{"formula": "P solute at the Σ9 (221)[1-10] STGB in fcc Rh", "case": "interstitial site, solute coverage 2.31 atoms/nm²", "xc": "LAK + Landauer transport", "remark": "the same calculation in r2SCAN missed its lab check on pure metals' clean boundaries; may not be converged", "RA_doped − RA_clean [fΩ m²]": 0.079, "specific resistance (resistance × area) [fΩ m²]": 0.476, "mean electron reflection probability [%]": 52.0, "G/A (Landauer) [×10¹⁵ S/m²]": 1.092}
{"formula": "CH3-Si(111) (every atop Si site bearing one CH3)", "case": "etch step (*Si)3Si(CH3) + HCl(g) → (*Si)2SiCl(CH3) + *SiH (HCl breaking the Si-Si back bond), simulation box with 1.15 nm² in-plane area", "xc": "HSE06-D3(BJ)//r2SCAN+rVV10", "remark": "its k-points omit Γ, so the gap may be too wide", "calculated band gap of the thin slab before the reaction step, including surface states [eV]": 1.81, "highest occupied orbital energy of the initial slab on the absolute vacuum scale [eV]": -4.37, "lowest unoccupied level of the slab relative to the vacuum level before reaction [eV]": -2.56, "calculated Eg of the thin slab at the TS, surface states included [eV]": 1.84, "calculated gap between the highest occupied and lowest unoccupied levels of the thin slab with adsorbed products, including surface states [eV]": 1.88}
{"formula": "F at the Σ3 (110) twist grain boundary in bcc Mo", "case": "interstitial, 4.75 solute atoms per nm²", "xc": "r2SCAN", "minimum F-Mo distance [angstrom]": 2.13, "F solute Bader net charge [e]": -0.83, "increase in normal expansion over the pure, solute-free grain boundary [angstrom]": 0.42}
{"formula": "amorphous GaZnO_x (Ga/Zn = 1/5)", "case": "Zn atom (neighbours O at 1.82, 1.87 and 2.02 Å; nearest metal Ga at 2.86 Å; 2.08 Å from the defect) at an O vacancy holding one H (charge 0; as H on metal; the missing O was bonded to 1 Ga and 3 Zn; nearest metals Ga at 1.7 Å, Zn at 2.1 Å, Zn at 2.1 Å, Zn at 2.5 Å and Ga at 3.2 Å)", "xc": "LAK on r2SCAN geometries", "remark": "a learned potential made the glass; this form is never the stable one in HSE06", "s-orbital spin population in the atom's PAW sphere [electrons]": -0.004, "p spin population ρp inside the atom's PAW sphere [electrons]": 0.008, "nd↑ − nd↓ in the atom's PAW sphere [electrons]": 0.015}
{"formula": "V_O in low-density a-InGaZnO4 (5.53 g/cm³)", "case": "EF − E_CBM = 0, Δμ = 0 with respect to ½O2", "xc": "HISS", "remark": "a learned potential made the glass; not checked against measurements", "spread (σ) between samples of the lowest formation energy plus long-range migration barrier, charge +2 [eV]": 0.07}
{"formula": "gas-phase reaction GaMe2(OiPr) → GaMe(OiPr) + Me", "xc": "r2SCAN-D4//PBE0-D3(BJ)", "remark": "not checked against measurements", "bond dissociation enthalpy at 298 K [kJ/mol]": 287.3}
{"formula": "monoclinic HfO2", "sg": "P21/c", "case": "C on O's site next to Sn on Hf's site, charge +4, at a 3-fold site of O, C1 symmetry", "xc": "RPBE at r2SCAN's lattice", "mean C–O distance (defect C to 3 O neighbours) [angstrom]": 1.298}
{"formula": "decomposition of surface-bound SiClF3 to SiClF2* and F* on Ru/Si-terminated CsCl-type RuSi (110)", "xc": "harmonic transition-state theory on rev-vdW-DF2", "remark": "this method missed its lab check on barriers; the saddle is mainly another motion than the bond's breaking", "log10 of the forward rate constant in s⁻¹ at 200 °C": 3.1, "log10 of the forward rate constant in s⁻¹ at 300 °C": 4.6, "log10 of the forward rate constant in s⁻¹ at 400 °C": 5.7, "log10(k_rev/s⁻¹) at 300 °C, per site at unit coverages": 0.0, "log10 of the reactive sticking coefficient at 300 °C": -9.1}